{"formula": "Ca2TiGeO6(2-1-13)", "sg": "#146", "xc": "DFT (r2SCAN)", "surface energy σ [J m⁻²]": 0.92}
{"formula": "antiperovskite Mn3HgN", "sg": "#221", "xc": "DFT (r2SCAN)", "E_f [eV atom⁻¹]": -0.33}
{"formula": "Ag2Sn2Te3", "sg": "#14", "xc": "r²SCAN+rVV10", "volume [A^3/atom]": 28.9}
{"formula": "Y5NiSe4", "sg": "#87", "xc": "DFT (r2SCAN)", "volume [A^3/atom]": 23.9}